First-principles data

[r2SCAN+rVV10] In3BiSe [P21/m]: magnetic moment = 0.00 μB/atom
[r2SCAN+rVV10] NaSn2Se3 [Immm]: magnetic moment = 0.00 μB/atom
[PBEsol] tetragonal Mg2Ni4C [I41/amd, no. 141]: magnetic moment = 0.00 μB/atom
[LDA] Zr5NbC6 [C2/m]: magnetic moment = 0.00 μB/atom
[optB88-vdW] tetragonal Ta4SeS [P4mm, no. 99]: magnetic moment = 0.00 μB/atom
[r2SCAN+rVV10] NaCl-type scandium monoantimonide: magnetic moment = 0.00 μB/atom
[r2SCAN+U] triclinic Cu20O8(NO4)(AsO4)7 [P1, no. 1]: magnetic moment = 0.00 μB/atom
[r2SCAN0] rhombohedral Ca8Pt7SiF48 [R-3, no. 148]: magnetic moment = 0.00 μB/atom
[r2SCAN] Y16Hf15MoO56 [R-3m] (remark: the magnetic order is undecided): magnetic moment = 0.02 μB/atom
[r2SCAN] orthorhombic BaPd5Si2 [Immm, no. 71]: magnetic moment = 0.00 μB/atom
[r2SCAN] FePb2 [I4/mcm]: magnetic moment = 0.95 μB/atom
[PBEsol] triclinic LiSrHf7O16 [P1, no. 1] (remark: the magnetic order is undecided): magnetic moment = 0.03 μB/atom
[r2SCANh] triclinic Ag16BiAl15Se8S24 [P1, no. 1]: magnetic moment = 0.00 μB/atom
[r2SCAN+U] monoclinic YFeGe2O7 [C2/m, no. 12]: magnetic moment = 0.00 μB/atom
[HSE06] orthorhombic Ca3SnF2 [Cmcm, no. 63]: magnetic moment = 0.00 μB/atom
[r2SCAN+U] triclinic Ca16Cr15O42(SO6) [P-1, no. 2] (remark: the magnetic order is undecided): magnetic moment = 0.10 μB/atom
[r2SCAN+rVV10] orthorhombic La2Zn5Al [Amm2, no. 38]: magnetic moment = 0.00 μB/atom
[HSEsol] triclinic Pb7ZnGa16Te16Se16 [P1, no. 1]: magnetic moment = 0.00 μB/atom
[HSE06] tetragonal Ba4Bi2O [I4mm, no. 107]: magnetic moment = 0.00 μB/atom
[HSE06+D3] Ag2SiSe2S [Cmc21]: magnetic moment = 0.00 μB/atom
[HSE06] orthorhombic CsTbZnSe3 [Cmcm, no. 63] (remark: 4f moments left out): magnetic moment = 0.00 μB/atom
[HSEsol] cubic In3AlP4 [P-43m, no. 215]: magnetic moment = 0.00 μB/atom
[r2SCAN+rVV10] monoclinic Ca3AlN3 [P21/c, no. 14]: magnetic moment = 0.00 μB/atom
[r2SCAN] PdCu7 [Fm-3m]: magnetic moment = 0.00 μB/atom